Computed values

Cs2ZnPb [Cmcm, No. 63] by a fit to the RPA's screening (on r2SCAN's bands) => inverse range of the screening 1.03 Å⁻¹
barium orthothiosilicate [Pnma, No. 62] by a fit to the RPA's screening (on r2SCAN's bands) => inverse range of the screening 1.26 Å⁻¹